Simulation summary

formula, system, functional, remark, activation barrier in the forward direction [eV]
O vacancy near the interface of SiO2 on Si0.75Ge0.25(110) at the in-plane lattice constant of Si, "0.1 Å into the Si0.75Ge0.25 from interface 1, total charge +1, reaction: Si-H-Si → Si-Si + H on a nearby anion", r²SCAN, one path at one site in one model; not checked against measurements, 1.87